Computed values

Crystal; Space group; Functional; Enthalpy of formation [eV per atom]
ZnCaGe; P63/mmc, No. 194; DFT (r2SCAN); -0.62